Simulation summary

Compound, Space group, Theory, Width of hyperbolic range [eV], Mean interband ε2 from 800 to 2500 nm
Ir₅HfSc₄, No. 123, r2SCAN meta-GGA, 0.00, 37
Fe2Ge, I4/mmm, r2SCAN meta-GGA, 0.00, 30
Zr3CuC, Cmcm, r2SCAN meta-GGA, 0.00, 36
Ga₃Au₄Ca₂Ge, No. 115, r2SCAN meta-GGA, 0.00, 45
ordered CaNi₂Sb₀.₅As₁.₅, No. 115, r2SCAN meta-GGA, 0.00, 30
MgGa2Ge, P4/mmm, r2SCAN meta-GGA, 0.00, 55
Pd₉Si₂Sb, No. 123, r2SCAN meta-GGA, 0.00, 34
ZnNi₄La₂Ge₃, No. 115, r2SCAN meta-GGA, 0.00, 31
ordered MgIn₁.₅Ga₀.₅, No. 25, r2SCAN meta-GGA, 0.00, 49
Ga₄Ir₃NiCa₂, No. 115, r2SCAN meta-GGA, 0.00, 44
Y2NiAuAl4, Amm2, r2SCAN meta-GGA, 0.14, 21
Bi₃Sn₃La₂, No. 47, r2SCAN+rVV10, 0.00, 44
Ca5Pd6Sn, Immm, r2SCAN meta-GGA, 0.00, 40
PdRhCaGe₂, No. 119, r2SCAN meta-GGA, 0.00, 32
YAuZn3, P21/m, r2SCAN meta-GGA, 0.00, 48
Al₂Ag₂Y, No. 139, r2SCAN meta-GGA, 0.00, 25
Al₄GaPd₃Ca₂, No. 115, r2SCAN meta-GGA, 0.00, 41
Ca3ZnGa, Cmcm, r2SCAN meta-GGA, 0.00, 33
Pd₃NbHf₄, No. 123, r2SCAN meta-GGA, 0.00, 51
MnAcBaO₄, No. 107, r2SCAN+U, 0.25, 3.5
SnAgSr₂, No. 123, r2SCAN meta-GGA, 0.41, 19
Sr3Mg2Sn9, Immm, r2SCAN meta-GGA, 0.00, 45
AuCu₂La₈, No. 12, r2SCAN meta-GGA, 0.00, 53
BiSn₅, No. 191, r2SCAN meta-GGA, 0.00, 43
Li2Sc2PdPtAl2, P-4m2, r2SCAN meta-GGA, 0.00, 4.9
ordered In₀.₅Ga₀.₅, No. 59, r2SCAN meta-GGA, 0.00, 63
ordered Mg₀.₅Zn₁.₅Au, No. 71, r2SCAN meta-GGA, 0.00, 44
In₅AuRh₆, No. 65, r2SCAN meta-GGA, 0.00, 27
Ga₂In₂MgSr, No. 164, r2SCAN meta-GGA, 0.00, 32
BiCuPd₂, No. 123, r2SCAN meta-GGA, 0.00, 45
TaNi5Zn4, P4/mmm, r2SCAN meta-GGA, 0.00, 38
PtPd₆Sr₃B₂, No. 166, r2SCAN meta-GGA, 0.00, 37